Computed values

r2SCAN predicts that a substitutional rhenium impurity at the copper site (Re_Cu) in CuAl2 (I4/mcm, no. 140) (remark: not checked against measurements) has an E_f − E_f,min for Re sites, Cu-rich limit bounded by zero native defect formation energy of 0.11 eV, an E_f − E_f,min for Re sites, Al-rich limit bounded by zero native defect formation energy of 0.00 eV and a relative formation energy of Re (most stable site = 0) at chemical potentials midway between the two limits of 0.00 eV.
r2SCAN predicts that Re on Al's site in Al3Sc (Pm-3m) (remark: not checked against measurements) has an E_f − E_f,min for Re sites, Al-rich limit bounded by zero native defect formation energy of 0.54 eV, an E_f − E_f,min for Re sites, Sc-rich limit bounded by zero native defect formation energy of 0.00 eV and a relative formation energy of Re (most stable site = 0) at chemical potentials midway between the two limits of 0.00 eV.